DFT results

hydroxylated α-cristobalite SiO2(101) with 4.9 single silanols per nm², reaction Sn-O-H* + Hf(NMe2)4 → Sn-O-Hf(NMe2)3* + HNMe2 (next cycle's ligand exchange; following O-H* + SnCl4 → O-SnCl3* + HCl and then O-SnCl3* + H2O → O-SnCl2(OH)* + HCl and then O-SnCl2(OH)* + H2O → O-SnCl(OH)2* + HCl and then O-SnCl(OH)2* + H2O → O-Sn(OH)3* + HCl; the grafted Sn is bonded to one O and one OH of the surface), 1.63 nm² slab cell by HSE06-D3(BJ)//r2SCAN+rVV10 (remark: not checked against measurements; other bonds change too) → ΔE_rxn from the separated reactants to the separated products -1.53 eV, reaction energy to the adsorbed product state, referenced to the separated reactants, before desorption -3.04 eV, energy needed to release the adsorbed product into the gas phase 1.51 eV
the reaction CH2C(O)O* + O* → CHC(O)O* + OH* on Mo(321) by rev-vdW-DF2 (remark: not checked against measurements) → reaction energy at infinite separation of the adsorbed species 0.35 eV
*NH3 → *NH2 + *H on the Al/Ir-terminated IrAl(110) facet by optB88-vdW//rev-vdW-DF2 (remark: not checked against measurements) → reaction energy at infinite separation of the adsorbed species -0.24 eV
bare Ru(0001), reaction BuSH → C4H9S* + H* (by C-H scission; BuSH = butanethiol), 1.01 nm² cell by rev-vdW-DF2//r2SCAN+rVV10 (remark: not checked against measurements) → reaction energy before product desorption, relative to the separated reactants, with the surface annealed -2.13 eV
CH3C(CH)N* → CH2C(CH)N* + H* on the Si-terminated CoSi2(111) surface by r2SCAN+rVV10//rev-vdW-DF2 (remark: not checked against measurements) → reaction energy at infinite separation of the adsorbed species 0.30 eV
reaction Hf(N(CH3)2)(NH)* → Hf(HN(CH3)2)N* on Hf/N-terminated HfN(100) by r2SCAN+rVV10//rev-vdW-DF2 (remark: this method puts whole depositions too far uphill; the program warned about an electronic state) → reaction energy at infinite separation of the adsorbed species 1.62 eV
dissociation step *SiF2(CH3)2 → *SiF2CH3 + *CH3 on the (110) facet of W by optB88-vdW//rev-vdW-DF2 (remark: not checked against measurements) → reaction energy at infinite separation of the adsorbed species -0.90 eV
C2H2* → 2 CH* on Ir(211) by r2SCAN+rVV10//rev-vdW-DF2 (remark: not checked against measurements) → reaction energy at infinite separation of the adsorbed species -0.19 eV